amorphous form of InGaZnO4, O atom (neighbours Zn at 1.97 Å (which has 2 O), Zn at 2.01 Å (4 O), In at 2.20 Å (6 O), In at 2.23 Å (6 O); 2.42 Å from the defect) at an O vacancy holding one H (charge -1; as H on metal; the missing O was bonded to 1 Ga and 2 Zn; nearest metals Ga at 1.7 Å, Zn at 1.9 Å, Zn at 2.1 Å, Ga at 3.2 Å and Ga at 3.6 Å) / r2SCAN ΔSCF (remark: not checked against measurements; a learned potential made the glass; it may ionize in a larger cell; metals trap two of the electrons, and in HSE06 such forms are almost never as stable as charge +1; without the cell's charged background, about 0.2 eV higher per unit of positive charge) / O 1s chemical shift in binding energy, referenced to the average of all O sites in the defect-free film: -0.30 eV
alpha-quartz silicon dioxide (No. 154), complex of Hf on the Si site and the H interstitial, charge +1, atom: O with 1 H at 1.00 Å, 1 Si at 1.71 Å and 1 Hf at 2.09 Å, 1.0 Å from the defect / r2SCAN ΔSCF (remark: such values missed their lab check) / binding-energy shift of the O 1s photoemission peak from its position in the defect-free material: 3.05 eV / O 1s initial-state CLS vs. defect-free bulk: 3.11 eV / final-state contribution to the O 1s core-level shift relative to the perfect crystal: -0.06 eV
Si(001) channel with Al-doped HfO2/SiO2 as gate dielectric, O atom (bonded to 2 Si at 1.59 to 1.66 Å with an angle of 150°; 3.3 Å from the defect's centre; 1.0 Å into the amorphous SiO2 from the Si/SiO2 interface at the channel's upper face) at a Si dangling bond (backed by three Si) (charge -1; 0.3 Å into the Si from the Si/SiO2 interface at the channel's upper face) in a stack / HSE06 ΔSCF (remark: atoms' shifts narrowly missed their lab check; one small model of the interface) / O 1s core-level shift relative to the same atom in the defect-free structure: -0.54 eV
germanium, complex of substitutional Si and the O interstitial, at the measured lattice, charge 0, atom: O with 1 Si at 1.61 Å and 1 Ge at 1.79 Å, part of the defect / r2SCAN ΔSCF (remark: such values missed their lab check; one k-point can split like atoms by about 0.3 eV) / ΔEB(O 1s) relative to O_i (q = 0): 0.61 eV / initial-state contribution to the O 1s core-level shift relative to interstitial O in charge state 0: 0.24 eV / final-state contribution to the O 1s core-level shift relative to interstitial O in charge state 0: 0.37 eV